Computed values

Compound	System	Functional	Remark	Average magnitude of C_Q = e²qQ/h for ¹¹⁵In over 5 sites where the species is In [MHz]	Magnitude of the ¹¹⁵In NQCC C_Q, lowest of 5 In-occupied sites [MHz]	max. absolute ¹¹⁵In QCC (C_Q, 5 In sites) [MHz]	SD (1σ) of abs(C_Q) for ¹¹⁵In over 5 In sites [MHz]
amorphous In-Ga-Zn oxide (In:Ga:Zn = 1:4:1)	metal atom (of those within 4 Å) whose 1s level changes most at an O vacancy (charge +2)	DFT-r2SCAN	such values missed their lab check, which had only other elements; a learned potential made the glass; some sites include a lasting rearrangement of the glass	284	171	348	69